DFT results

WMoO6, sheet by DFT (PBEsol) (remark: doubtful) -> ionization potential (IP) 8.2 eV